{"formula": "fluorine-terminated bixbyite-type In2O3(111) with a F surface density of 3.4 nm⁻²", "case": "ligand transfer F* + SiBr4 → Br* + SiFBr3, which hands Br to a top In atom (originally bonded to 3 O and 3 F), 1.78 nm² cell", "xc": "r²SCAN+rVV10", "bond distance of the new Br–In bond in the final state [Å]": 2.75}
{"formula": "amorphous InGaZnO4 of low density (5.53 g/cm³)", "case": "Ga atom (bonded to 4 O; 3.24 Å from the defect) at interstitial H (charge -1; as H on metal; nearest metals Ga at 1.5 Å, Ga at 2.7 Å, Ga at 2.8 Å, Ga at 3.2 Å and Zn at 3.3 Å)", "xc": "DFT (r2SCAN)", "remark": "not checked against measurements; a learned potential made the glass; usually not the lowest form at this charge; includes a lasting rearrangement of the glass; without the cell's charged background, about 0.2 eV higher per unit of positive charge; with the core hole its sign may differ", "Ga 1s XPS binding energy shift (initial-state approximation) referenced to the mean of all Ga sites in the defect-free film [eV]": -0.21, "Ga 1s binding energy shift without final-state effects, relative to the same atom in the absence of the defect [eV]": -0.44}
{"formula": "bilayer of WSiGeN4 (N-Si-N-W-N-Ge-N from the bottom) on MoSi2N4 midway between AbBcBbA BcCaCcB and AbBcBbA CaAbAaC stacking", "case": "sites lettered from the bottom, anions in capitals, strained to a common lattice", "xc": "rev-vdW-DF2", "remark": "not checked against measurements", "energy referenced to the AbBcBbA BcCaCcB stacking configuration [meV per unit cell]": 12.27, "interlayer gap Δz between the interfacial atomic planes [Å]": 3.079, "electrostatic potential step Δφ across the slab (vacuum above minus below) [mV]": -547.5}
{"formula": "interstitial C near the interface of Si4O5N2 on Si(001)", "case": "0.7 Å into the Si from interface 2, bonded to 1 H + 3 Si at charge +2, bonded to 3 Si at charge -2", "xc": "hybrid DFT (HSE06)", "remark": "one site in one model; shallow levels aren't counted; the defect moves or rebonds away from this site", "most stable defect charge state with the Fermi energy at the top of the silicon valence band [e]": 2, "stable charge state at the Si CBM [e]": 0.00}